First-principles data

With LC-ωPBE-D3(BJ)/SMD//B3LYP-D4 with no outer waters, we obtain for the aqueous conversion of [Mn(HSO4)(H2O)5]⁺ (octahedral, sextet, ligand bound by 1 sulfuryl O, protonated at sulfuryl O) to [Mn(HSO4)(H2O)4]⁺ (octahedral, sextet, ligand bound by 2 sulfuryl O, protonated at sulfuryl O) (balanced by liquid water; ligand, in any protonation state: sulfate) (remark: not checked against measurements) a standard free energy change ΔG° at 25 °C of 13.4 kJ mol⁻¹.
Calculations on the aqueous conversion of [As(H2PO4)2(OH)4]⁻ (octahedral, singlet, ligand bound by 2 phosphoryl O, protonated at phosphoryl O ×4) to [AsO(HPO4)(H2PO4)(OH)]⁻ (tetrahedral, singlet, ligand bound by 2 phosphoryl O, protonated at phosphoryl O ×3) (balanced by liquid water; ligand, in any protonation state: phosphate) with r2SCAN-D4/SMD//B3LYP-D4 with no outer waters (remark: not checked against measurements) yield a standard free energy change ΔG° at 25 °C of 11.1 kJ mol⁻¹.
With r2SCAN-D4/SMD//B3LYP-D4 with no outer waters, we obtain for the aqueous conversion of [Hf(C5H7NO4)(OH)2(H2O)2] (distorted pentagonal bipyramidal, singlet, ligand bound by 1 amine N and 2 carboxyl O) to [Hf(C5H8NO4)(OH)3(H2O)] (octahedral, singlet, ligand bound by 2 carboxyl O, protonated at amine N) (balanced by liquid water; ligand, in any protonation state: L-glutamate) (remark: not checked against measurements) a standard free energy change ΔG° at 25 °C of -0.1 kJ mol⁻¹.
Calculations on the aqueous conversion of [Sn(C6H4O2)2(H2O)2] (distorted octahedral, singlet, ligand bound by 4 phenolic O) to [Sn(C6H4O2)2(H2O)3] (pentagonal bipyramidal, singlet, ligand bound by 4 phenolic O) (balanced by liquid water; ligand, in any protonation state: catecholate) with ωB97M-V/SMD//B3LYP-D4 with no outer waters (remark: not checked against measurements) yield a standard free energy change ΔG° at 25 °C of 24.8 kJ mol⁻¹.
With r2SCAN-D4/SMD//B3LYP-D4 with no outer waters, we obtain for the aqueous conversion of [Fe(C2O4)2(H2O)2]²⁻ (octahedral, quintet, ligand bound by 4 carboxyl O) to [Fe(C2O4)2(H2O)]²⁻ (trigonal bipyramidal, quintet, ligand bound by 4 carboxyl O) (balanced by liquid water; ligand, in any protonation state: oxalate) (remark: not checked against measurements) a standard free energy change ΔG° at 25 °C of 7.8 kJ mol⁻¹.
Calculations on the aqueous conversion of [Mn(NH3)5(H2O)]³⁺ (octahedral, quintet) to [Mn(NH3)5(H2O)]³⁺ (octahedral, triplet) with ωB97M-V/SMD//B3LYP-D4 with no outer waters (remark: not checked against measurements) yield a standard free energy change ΔG° at 25 °C of 42.5 kJ mol⁻¹.
With r2SCAN-D4/SMD//B3LYP-D4 with no outer waters, we obtain for the aqueous conversion of [Hf(C6H4NO2)(OH)(H2O)5]²⁺ (dodecahedral, singlet, ligand bound by 1 carboxyl O and 1 ring N) to [Hf(C6H5NO2)(OH)2(H2O)3]²⁺ (octahedral, singlet, ligand bound by 1 carboxyl O, protonated at ring N) (balanced by liquid water; ligand, in any protonation state: picolinate) (remark: not checked against measurements) a standard free energy change ΔG° at 25 °C of -2.7 kJ mol⁻¹.
Calculations on the aqueous conversion of [Cd(C2H7NO)(OH)(H2O)4]⁺ (octahedral, singlet, ligand bound by 1 amine N, protonated at alcohol O) to [Cd(C2H7NO)(OH)(H2O)2]⁺ (square pyramidal, singlet, ligand bound by 1 alcohol OH and 1 amine N, protonated at coordinated alcohol O) (balanced by liquid water; ligand, in any protonation state: ethanolamine) with r2SCAN-D4/SMD//B3LYP-D4 with no outer waters (remark: not checked against measurements) yield a standard free energy change ΔG° at 25 °C of -2.9 kJ mol⁻¹.
With LC-ωPBE-D3(BJ)/SMD//B3LYP-D4 with no outer waters, we obtain for the aqueous conversion of [In(C3H7NO2)(OH)(H2O)4]²⁺ (octahedral, singlet, ligand bound by 1 carboxyl O, protonated at amine N) to [In(C3H6NO2)(H2O)4]²⁺ (octahedral, singlet, ligand bound by 1 amine N and 1 carboxyl O) (balanced by liquid water; ligand, in any protonation state: L-alaninate) (remark: not checked against measurements) a standard free energy change ΔG° at 25 °C of -9.7 kJ mol⁻¹.
With LC-ωPBE-D3(BJ)/SMD//B3LYP-D4 with no outer waters, we obtain for the aqueous conversion of [Bi(C2O4)(OH)(H2O)3] (pentagonal pyramidal, singlet, ligand bound by 2 carboxyl O) to [Bi(C2O4)(OH)(H2O)] (seesaw, singlet, ligand bound by 2 carboxyl O) (balanced by liquid water; ligand, in any protonation state: oxalate) (remark: not checked against measurements) a standard free energy change ΔG° at 25 °C of -10.4 kJ mol⁻¹.
With ωB97M-V/SMD//B3LYP-D4 with no outer waters, we obtain for the aqueous conversion of [Sn(C6H6O7)(H2O)] (distorted seesaw, singlet, ligand bound by 1 alcohol OH and 2 carboxyl O, protonated at carboxyl O and coordinated alcohol O) to [Sn(C6H6O7)] (trigonal pyramidal, singlet, ligand bound by 1 alcohol OH and 2 carboxyl O, protonated at carboxyl O and coordinated alcohol O) (balanced by liquid water; ligand, in any protonation state: citrate) (remark: not checked against measurements) a standard free energy change ΔG° at 25 °C of 4.1 kJ mol⁻¹.
Calculations on the aqueous conversion of [Cu(C3H5O3)(H2O)2] (distorted T-shaped, singlet, ligand bound by 1 carboxyl O, protonated at alcohol O) to [Cu(C3H5O3)(H2O)] (linear, singlet, ligand bound by 1 carboxyl O, protonated at alcohol O) (balanced by liquid water; ligand, in any protonation state: L-lactate) with LC-ωPBE-D3(BJ)/SMD//B3LYP-D4 with no outer waters (remark: not checked against measurements) yield a standard free energy change ΔG° at 25 °C of -8.2 kJ mol⁻¹.
Calculations on the aqueous conversion of [V(C2H6O7P2)(H2O)4]⁺ (octahedral, triplet, ligand bound by 2 phosphoryl O, protonated at alcohol O and phosphoryl O ×2) to [V(C2H6O7P2)(H2O)5]⁺ (octahedral, triplet, ligand bound by 1 phosphoryl O, protonated at alcohol O and phosphoryl O ×2) (balanced by liquid water; ligand, in any protonation state: 1-hydroxyethane-1,1-diphosphonate) with r2SCAN-D4/SMD//B3LYP-D4 with no outer waters (remark: not checked against measurements) yield a standard free energy change ΔG° at 25 °C of 20.3 kJ mol⁻¹.
Calculations on the aqueous conversion of [Mg(C4H5O6)(H2O)5]⁺ (octahedral, singlet, ligand bound by 1 carboxyl O, protonated at alcohol O ×2 and carboxyl O) to [Mg(C4H5O6)(H2O)3]⁺ (octahedral, singlet, ligand bound by 1 alcohol OH and 2 carboxyl O, protonated at alcohol O, carboxyl O and coordinated alcohol O) (balanced by liquid water; ligand, in any protonation state: L-tartrate) with LC-ωPBE-D3(BJ)/SMD//B3LYP-D4 with no outer waters (remark: not checked against measurements) yield a standard free energy change ΔG° at 25 °C of -6.2 kJ mol⁻¹.
Calculations on the aqueous conversion of [Ti(C2O4)(H2O)4]⁺ (octahedral, doublet, ligand bound by 2 carboxyl O) to [Ti(C2HO4)(OH)(H2O)4]⁺ (octahedral, doublet, ligand bound by 1 carboxyl O, protonated at carboxyl O) (balanced by liquid water; ligand, in any protonation state: oxalate) with LC-ωPBE-D3(BJ)/SMD//B3LYP-D4 with no outer waters (remark: not checked against measurements) yield a standard free energy change ΔG° at 25 °C of 32.3 kJ mol⁻¹.
With r2SCAN-D4/SMD//B3LYP-D4 with no outer waters, we obtain for the aqueous conversion of [Cu(C5H8NO2)(H2O)4]⁺ (octahedral, doublet, ligand bound by 1 amine N and 1 carboxyl O) to [Cu(C5H8NO2)(H2O)3]⁺ (square pyramidal, doublet, ligand bound by 1 amine N and 1 carboxyl O) (balanced by liquid water; ligand, in any protonation state: L-prolinate) (remark: not checked against measurements) a standard free energy change ΔG° at 25 °C of -2.3 kJ mol⁻¹.
Calculations on the aqueous conversion of [Co(C2HO4)(H2O)5]²⁺ (octahedral, singlet, ligand bound by 1 carboxyl O, protonated at carboxyl O) to [Co(C2H2O4)(OH)(H2O)3]²⁺ (octahedral, quintet, ligand bound by 2 carboxyl O, protonated at carboxyl O ×2) (balanced by liquid water; ligand, in any protonation state: oxalate) with LC-ωPBE-D3(BJ)/SMD//B3LYP-D4 with no outer waters (remark: not checked against measurements) yield a standard free energy change ΔG° at 25 °C of 42.2 kJ mol⁻¹.
Calculations on the aqueous conversion of [Ca(C2H3O2)(OH)(H2O)4] (distorted capped octahedral, singlet, ligand bound by 2 carboxyl O) to [Ca(C2H3O2)(OH)(H2O)3] (octahedral, singlet, ligand bound by 2 carboxyl O) (balanced by liquid water; ligand, in any protonation state: acetate) with PBE0-D3(BJ)/SMD//B3LYP-D4 with no outer waters (remark: not checked against measurements) yield a standard free energy change ΔG° at 25 °C of -2.2 kJ mol⁻¹.
With PBE0-D3(BJ)/SMD//B3LYP-D4 with no outer waters, we obtain for the aqueous conversion of [In(C3H4N2)3(H2O)3]³⁺ (octahedral, singlet, ligand bound by 3 ring N, protonated at ring N ×3) to [In(C3H4N2)3(H2O)2]³⁺ (trigonal bipyramidal, singlet, ligand bound by 3 ring N, protonated at ring N ×3) (balanced by liquid water; ligand, in any protonation state: imidazole) (remark: not checked against measurements) a standard free energy change ΔG° at 25 °C of 14.0 kJ mol⁻¹.
Calculations on the aqueous conversion of [Hf(H2P2O7)(OH)2(H2O)4] (capped trigonal prismatic, singlet, ligand bound by 1 phosphoryl O, protonated at phosphoryl O ×2) to [Hf(HP2O7)(OH)(H2O)3] (pentagonal bipyramidal, singlet, ligand bound by 3 phosphoryl O, protonated at phosphoryl O) (balanced by liquid water; ligand, in any protonation state: pyrophosphate) with r2SCAN-D4/SMD//B3LYP-D4 with no outer waters (remark: not checked against measurements) yield a standard free energy change ΔG° at 25 °C of -5.8 kJ mol⁻¹.
With LC-ωPBE-D3(BJ)/SMD//B3LYP-D4 with no outer waters, we obtain for the aqueous conversion of [WOF4(H2O)]⁻ (distorted octahedral, doublet) to [WOF4]⁻ (square pyramidal, doublet) (reaction balanced with liquid water) (remark: not checked against measurements) a standard free energy change ΔG° at 25 °C of 8.9 kJ mol⁻¹.
Calculations on the aqueous conversion of [Hf(C2O4)3(H2O)2]²⁻ (square antiprismatic, singlet, ligand bound by 6 carboxyl O) to [Hf(C2O4)3(H2O)]²⁻ (capped octahedral, singlet, ligand bound by 6 carboxyl O) (balanced by liquid water; ligand, in any protonation state: oxalate) with PBE0-D3(BJ)/SMD//B3LYP-D4 with no outer waters (remark: not checked against measurements) yield a standard free energy change ΔG° at 25 °C of 2.9 kJ mol⁻¹.
With LC-ωPBE-D3(BJ)/SMD//B3LYP-D4 with no outer waters, we obtain for the aqueous conversion of [Mo(C6H6O7)(OH)2(H2O)] (distorted octahedral, triplet, ligand bound by 1 alcohol OH and 2 carboxyl O, protonated at carboxyl O and coordinated alcohol O) to [MoO(C6H6O7)(H2O)2] (octahedral, singlet, ligand bound by 1 alcohol O and 2 carboxyl O, protonated at carboxyl O ×2) (balanced by liquid water; ligand, in any protonation state: citrate) (remark: not checked against measurements) a standard free energy change ΔG° at 25 °C of 20.6 kJ mol⁻¹.
With r2SCAN-D4/SMD//B3LYP-D4 with no outer waters, we obtain for the aqueous conversion of [TaO(HPO4)(OH)3(H2O)]²⁻ (distorted octahedral, singlet, ligand bound by 1 phosphoryl O, protonated at phosphoryl O) to [TaO(HPO4)(OH)3]²⁻ (octahedral, singlet, ligand bound by 2 phosphoryl O, protonated at phosphoryl O) (balanced by liquid water; ligand, in any protonation state: phosphate) (remark: not checked against measurements) a standard free energy change ΔG° at 25 °C of 12.1 kJ mol⁻¹.